Crystal & System & Functional & Remark & log10 of the net rate per site in s⁻¹ at 150 °C, ignoring competing reactions & log10 of the net rate per site in s⁻¹ at 250 °C, ignoring competing reactions & log10 of the net rate per site in s⁻¹ at 350 °C, ignoring competing reactions & log10 of the net rate per site in s⁻¹ at 450 °C, ignoring competing reactions \\
\hline
methylated amorphous SiO2 (a model of SiOCH), with 2.8 Si-CH3 and 1.4 OH per nm² & reaction C10H23Si* + H2 → C10H24Si + H* at a full inhibitor layer of (dimethylamino)dimethyl(octyl)silane (bound by SiMe2(nOct)(NMe2) + H* → SiC10H23* + C2H7N; 0.7 per nm²), 1.45 nm² cell, gas at 10 Pa & transition-state theory on ωB97M-V//r²SCAN+rVV10 & r2SCAN+rVV10 missed its lab check on layers' densities and losses; crowded by its periodic images; one patch of a glass that a learned potential made; the slab may have a lower form & -29.3 & -23.1 & -18.9 & -15.9 \\